First-principles data

monoclinic ordered CoPSe0.5S0.5 (space group P2_1) by r2SCAN -> average bond length from S to its 4 closest atoms 2.278 angstrom, average bond length from Se to its 4 closest atoms 2.330 angstrom